DFT results

HfZrO4 [Pc], F on O's site next to Ga on Hf's site, polar orthorhombic phase, Hf and Zr in alternate (001) planes, charge +1, spin 1/2, on the O site with 2 Hf and 1 Zr at a mean 2.11 Å, about C1 symmetry, nucleus: O with 1 Ga at 2.02 Å, 1 Zr at 2.37 Å and 1 Hf at 2.40 Å, with the most spin by PBEsol on HSE06 geometries (remark: a lower, rearranged state exists) => isotropic ¹⁷O hyperfine coupling a -27.7 MHz, axial ¹⁷O hyperfine coupling b (A∥ = a + 2b) -91.6 MHz, quadrupole coupling eQVzz/h of ¹⁷O -8.14 MHz, net spin on the atom (in its Voronoi cell) 0.626 electrons
monoclinic hafnium(IV) oxide [P2$_1$/c], silver-for-hafnium substitution, charge +2, spin 1/2, about C1 symmetry, nucleus: O with 3 Hf at 2.15 to 2.21 Å, with the most spin by PBEsol on HSE06 geometries => isotropic ¹⁷O hyperfine coupling a -22.1 MHz, axial ¹⁷O hyperfine coupling b (A∥ = a + 2b) -78.7 MHz, quadrupole coupling eQVzz/h of ¹⁷O -7.25 MHz, net spin on the atom (in its Voronoi cell) 0.519 electrons
sapphire (aluminum(III) oxide), interstitial silver, charge 0, spin 1/2, about C3 symmetry, nucleus: O with 4 Al at 1.86 to 1.99 Å, 3.39 Å from the atom with the most spin, mean of 3 alike by r2SCAN on HSE06 geometries (remark: this charge is never the stable one; in a test radical the isotropic part was over 25% off the all-electron value) => isotropic ¹⁷O hyperfine coupling a -8.03 MHz, axial ¹⁷O hyperfine coupling b (A∥ = a + 2b) -0.64 MHz
beta-Ga2O3 [C2/m], Hf on Ga's site next to Li on Ga's site, charge 0, spin 1/2, on the Ga site with 6 O at a mean 2.00 Å and the Ga site with 6 O at a mean 2.00 Å, about C1 symmetry, nucleus: O with 2 Ga at 1.90 to 2.06 Å and 1 Li at 2.13 Å, with the most spin by PBEsol on HSE06 geometries => isotropic ¹⁷O hyperfine coupling a -22.8 MHz, axial ¹⁷O hyperfine coupling b (A∥ = a + 2b) -85.9 MHz, quadrupole coupling eQVzz/h of ¹⁷O -7.60 MHz, net spin on the atom (in its Voronoi cell) 0.590 electrons
rutile germanium(IV) oxide [P4$_2$/mnm], technetium-for-germanium substitution, charge +1, spin 1, about C2h symmetry, nucleus: O with 3 Ge at 1.88 to 1.91 Å, 3.45 Å from the atom with the most spin, mean of 4 alike by HSE06 (remark: the ground state is unsure) => isotropic ¹⁷O hyperfine coupling a -3.78 MHz, axial ¹⁷O hyperfine coupling b (A∥ = a + 2b) -0.62 MHz, quadrupole coupling eQVzz/h of ¹⁷O 8.11 MHz, field-gradient asymmetry η 0.11, net spin on the atom (in its Voronoi cell) 0.007 electrons, net s spin on the atom (in its PAW sphere) 0.001 electrons
rutile titanium(IV) oxide [P4$_2$/mnm], nickel-for-titanium substitution, charge -2, spin 1, about D2h symmetry, nucleus: O with 2 Ti at 1.87 Å and 1 Ni at 2.04 Å, 2.04 Å from the atom with the most spin, mean of 2 alike by DD-PBE0 on HSE06 geometries => isotropic ¹⁷O hyperfine coupling a -23.0 MHz, axial ¹⁷O hyperfine coupling b (A∥ = a + 2b) -2.53 MHz, quadrupole coupling eQVzz/h of ¹⁷O -2.08 MHz, net spin on the atom (in its Voronoi cell) 0.026 electrons
zincite (zinc monoxide), complex of a silver-for-zinc substitution and an aluminum-for-zinc substitution, charge +1, spin 1/2, about C1 symmetry, nucleus: O with 3 Zn at 1.95 to 1.97 Å and 1 Ag at 2.10 Å, 2.1 Å from the atom with the most spin by r2SCAN on HSE06 geometries (remark: in a test radical the isotropic part was over 25% off the all-electron value) => isotropic ¹⁷O hyperfine coupling a -25.8 MHz, axial ¹⁷O hyperfine coupling b (A∥ = a + 2b) -23.5 MHz
monoclinic ZrO2 [P21/c], Cd on Zr's site, charge -1, spin 1/2, about C1 symmetry, nucleus: O with 2 Zr at 2.10 to 2.15 Å, 1 O at 2.39 Å and 1 Cd at 2.48 Å, with the most spin by PBEsol on HSE06 geometries (remark: this charge is never the stable one) => isotropic ¹⁷O hyperfine coupling a -22.7 MHz, axial ¹⁷O hyperfine coupling b (A∥ = a + 2b) -81.7 MHz, quadrupole coupling eQVzz/h of ¹⁷O -9.32 MHz, net spin on the atom (in its Voronoi cell) 0.540 electrons
hexagonal lanthanum sesquioxide, complex of an aluminum-for-lanthanum substitution and a nitrogen-for-oxygen substitution, charge +2, spin 1/2, on the O site with 4 La at a mean 2.39 Å, about C1 symmetry, nucleus: O with 5 La at 2.42 to 2.98 Å, 3.14 Å from the atom with the most spin by DD-PBE0 on HSE06 geometries => isotropic ¹⁷O hyperfine coupling a -5.83 MHz, axial ¹⁷O hyperfine coupling b (A∥ = a + 2b) -3.77 MHz, quadrupole coupling eQVzz/h of ¹⁷O 1.02 MHz, net spin on the atom (in its Voronoi cell) 0.023 electrons
zircon-type ZrSiO$_4$, complex of an oxygen-site vacancy and interstitial hydrogen, charge -2, spin 1/2, about C1 symmetry, nucleus: O with 1 Si at 1.62 Å and 2 Zr at 2.19 to 2.21 Å, 3.71 Å from the atom with the most spin by r2SCAN on HSE06 geometries (remark: in a test radical the isotropic part was over 25% off the all-electron value) => isotropic ¹⁷O hyperfine coupling a -8.55 MHz, axial ¹⁷O hyperfine coupling b (A∥ = a + 2b) -2.38 MHz
rock-salt magnesium monoxide, rhodium-for-magnesium substitution, charge 0, spin 1/2, about D4h symmetry, nucleus: O with 5 Mg at 2.09 to 2.13 Å and 1 Rh at 2.12 Å, 2.12 Å from the atom with the most spin, mean of 4 alike by r2SCAN on HSE06 geometries (remark: in a test radical the isotropic part was over 25% off the all-electron value) => isotropic ¹⁷O hyperfine coupling a -10.6 MHz, axial ¹⁷O hyperfine coupling b (A∥ = a + 2b) -1.40 MHz
quartz (silicon(IV) oxide) [P3$_2$21], complex of a hafnium-for-silicon substitution and a tin-for-silicon substitution, charge -1, spin 1/2, about C1 symmetry, nucleus: O with 1 Si at 1.59 Å and 1 Sn at 2.06 Å, 2.06 Å from the atom with the most spin by PBEsol on HSE06 geometries (remark: a lower, rearranged state exists) => isotropic ¹⁷O hyperfine coupling a -87.6 MHz, axial ¹⁷O hyperfine coupling b (A∥ = a + 2b) -27.6 MHz, quadrupole coupling eQVzz/h of ¹⁷O 3.92 MHz, net spin on the atom (in its Voronoi cell) 0.175 electrons
hafnon (hafnium(IV) silicate), complex of an aluminum-for-silicon substitution and a titanium-for-hafnium substitution, charge +1, spin 1, about C1 symmetry, nucleus: O with 1 Si at 1.62 Å and 2 Hf at 2.11 to 2.35 Å, 2.71 Å from the atom with the most spin by PBEsol on HSE06 geometries => isotropic ¹⁷O hyperfine coupling a -2.04 MHz, axial ¹⁷O hyperfine coupling b (A∥ = a + 2b) -4.11 MHz, quadrupole coupling eQVzz/h of ¹⁷O 2.52 MHz, net spin on the atom (in its Voronoi cell) 0.055 electrons
monoclinic indium gallium zinc oxide [P2/m], complex of a lithium-for-zinc substitution and a zinc-on-gallium antisite defect, Ga and Zn ordered in rows, charge -1, spin 1/2, about C1 symmetry, nucleus: O with 1 Li at 1.95 Å and 2 Zn at 1.97 to 2.01 Å, with the most spin by PBEsol on HSE06 geometries => isotropic ¹⁷O hyperfine coupling a -26.9 MHz, axial ¹⁷O hyperfine coupling b (A∥ = a + 2b) -95.2 MHz, quadrupole coupling eQVzz/h of ¹⁷O -10.2 MHz, net spin on the atom (in its Voronoi cell) 0.647 electrons